SevenNet-0 (machine-learned potential) run on rutile CrO2 [P42/mnm], +1.5% uniaxial strain along [001], other dimensions held finished: E_strain = 2.104 meV atom⁻¹, uniaxial stress σ (positive in tension) = 4.457 GPa
MACE-MPA-0 (machine-learned potential) run on InN₃Sc₂ [P4/mmm], +1.5% uniaxial deformation along [001] finished: E_strain = 2.103 meV atom⁻¹, uniaxial stress σ (positive in tension) = 3.630 GPa
PET-OMAD-S (machine-learned potential) run on GeO₈Si₃ [P3], (0001) in-plane biaxial strain of +1.2% finished: E_strain = 0.879 meV atom⁻¹, mean biaxial stress (tension positive) = 0.712 GPa
CHGNet 0.3.0 (machine-learned potential) run on Ag₂PdSn [Pm], biaxially strained by -1.5% in the (100) plane, cell otherwise fixed (remark: doubtful: it relaxed to a cell whose proportions differ from the given one's by over 8%) finished: E_strain = 5.259 meV atom⁻¹, mean biaxial stress (tension positive) = -3.120 GPa